[PBE+rVV10L] Sn5Si3C4 in Pm, on the lattice of Ge5Si3C4: calculated electronic band gap = 0.00 eV
[HSE06@PBE] GeSi3C4 in P3m1, -1.5% uniaxial strain along [0001]: calculated electronic band gap = 2.93 eV
[HSE06@PBE] gallium monosulfide, two-dimensional (2D) nanosheet: calculated electronic band gap = 3.35 eV
[PW91] GeSc2Te4 in I-4m2, no. 119: calculated electronic band gap = 0.25 eV